Computed values

orthorhombic SO2 (Fdd2, orthorhombic) was studied in TASK, where its calculated VBM–CBM gap equals 3.60 eV.
Within hybrid DFT (HSE06), monoclinic TaNb3Co4P4 (Pm, monoclinic) (at 9 GPa) is found to have a calculated VBM–CBM gap of 0.00 eV.
Within r2SCANh, monoclinic W3Se3S2Te (Cm, monoclinic) (+2.25% shear strain between [100] and [010]) is found to have a calculated VBM–CBM gap of 1.40 eV.
Within DFT (LDA), tetragonal K3Mg2F7 (I4/mmm, tetragonal) (-3% biaxial strain in the (001) plane, other dimensions held) is found to have a calculated VBM–CBM gap of 6.95 eV.
tetragonal CsRbK2Sr4Bi4 (I4mm, tetragonal) (-1.6% biaxial strain in the (001) plane) was studied in DFT (r2SCAN), where its calculated VBM–CBM gap equals 1.13 eV.
monoclinic CdGa4As4Se (Cm, monoclinic) (on the lattice of CdGa4P4Se) was studied in B3LYP, where its calculated VBM–CBM gap equals 2.05 eV.
Within hybrid DFT (HSE06), monoclinic B8AsP3Sb4 (C2, monoclinic) is found to have a calculated VBM–CBM gap of 1.52 eV.
Within hybrid DFT (HSE06), orthorhombic InGaPSb (Pmmm, orthorhombic) (on the lattice of InGaAsSb) is found to have a calculated VBM–CBM gap of 0.00 eV.
Within HISS, Ta2NbGe3C6 (P3m1) is found to have a calculated VBM–CBM gap of 0.00 eV.
cubic TaB (Fm-3m, cubic) (on the lattice of TaC) was studied in DFT (r2SCAN), where its calculated VBM–CBM gap equals 0.00 eV. In experiments on unstrained TaB (Cmcm), the band gap is 0 eV (a metal, no gap).
Within WC, GaAlN2 (Cm) (-2.4% biaxial strain in the (001) plane) is found to have a calculated VBM–CBM gap of 3.11 eV.
tetragonal TaTiSi (P4/nmm, tetragonal) (on the lattice of ZrTiSi) was studied in r2SCAN+rVV10, where its calculated VBM–CBM gap equals 0.00 eV.
trigonal Pt2AgCuAl6 (P3m1, trigonal) was studied in rSCAN, where its calculated VBM–CBM gap equals 0.00 eV.
tetragonal Zn2InSb2 (I4/mmm, tetragonal) (+2.4% biaxial strain in the (110) plane, other dimensions held) was studied in hybrid DFT (HSE06), where its calculated VBM–CBM gap equals 0.00 eV.
Within DFT-PBEsol, monoclinic Pb3Sn3Se4Te2 (C2/m, monoclinic) (+2.25% shear strain between [010] and [001]) is found to have a calculated VBM–CBM gap of 0.00 eV.
Within BEEF-vdW, RbBe4As3 (P4/mmm) (on the lattice of CsBe4As3) is found to have a calculated VBM–CBM gap of 0.69 eV.
Within LC-ωPBE, trigonal ordered Hg0.5Mg0.5Te (P3m1, trigonal) is found to have a calculated VBM–CBM gap of 5.17 eV.
Mg2HgZnTe4 (P3m1) was studied in M08-SO, where its calculated VBM–CBM gap equals 2.82 eV.
Within PBEsol+DMFT, hexagonal MgTi2B6 (P6/mmm, hexagonal) is found to have a calculated VBM–CBM gap of 0.00 eV.
triclinic C4H12F4O2Te2Pb2 (P-1, triclinic) (at 4.5 GPa) was studied in hybrid DFT (HSE06), where its calculated VBM–CBM gap equals 4.14 eV.
Within DFT (LDA), monoclinic C8H10N2 (P21/c, monoclinic) is found to have a calculated VBM–CBM gap of 5.86 eV.
NaGaCl3Br (P1) was studied in hybrid DFT (HSE06), where its calculated VBM–CBM gap equals 5.44 eV.
Within hybrid DFT (HSE06), orthorhombic SiTe (Cmc21, orthorhombic) (started as Cmc21) is found to have a calculated VBM–CBM gap of 1.02 eV. As measured, SiTe (amorphous) has an optical gap of 1.24 eV (mobility edge to mobility edge transition, pump-probe reflectivity).
Within vdW-DF-C09, TiPt2S3Se3 (P3m1) is found to have a calculated VBM–CBM gap of 0.00 eV.
Within DFT (r2SCAN), tetragonal MoRu4Ge3 (I4/mmm, tetragonal) is found to have a calculated VBM–CBM gap of 0.00 eV.
trigonal Li2TcF6 (P-3m1, trigonal) was studied in DFT (r2SCAN), where its calculated VBM–CBM gap equals 0.00 eV.
monoclinic GaAl7P2As6 (Pm, monoclinic) (+1% biaxial strain in the (100) plane) was studied in hybrid DFT (HSE06), where its calculated VBM–CBM gap equals 2.02 eV.
Within hybrid DFT (HSE06), rhombohedral AgYIn2I6 (R3, rhombohedral) (remark: doubtful: the cell's symmetry or starting geometry may have kept it from a lower structure) is found to have a calculated VBM–CBM gap of 2.56 eV.
LaSc2ZnN (P4/mmm) was studied in hybrid DFT (HSE06), where its calculated VBM–CBM gap equals 0.00 eV.
Within DFT (LDA), monoclinic In2Ga4Te5Se (Cm, monoclinic) (-1.5% biaxial strain in the (010) plane) is found to have a calculated VBM–CBM gap of 0.67 eV.
monoclinic Nb2Mo5 (C2/m, monoclinic) (+3% biaxial strain in the (001) plane) was studied in hybrid DFT (HSE06), where its calculated VBM–CBM gap equals 0.00 eV.
SnMg2F6 (P-62m) (+0.5% uniaxial strain along [0001]) was studied in PBE0@PBE, where its calculated VBM–CBM gap equals 5.93 eV.